First-principles data

According to DFT-r2SCAN, SrInTa2O6 [#225] has a net spin moment of 0.00 μB/atom. At the DFT-r2SCAN level, LiNi3 [#221] shows a crystallographic density Dx of 7.22 g/cc, a formation energy with respect to competing phases of 70 meV per atom, an atomisation energy per atom of 3.81 eV per atom and an electronic density of states at the Fermi level N(EF) of 0.60 per eV per atom.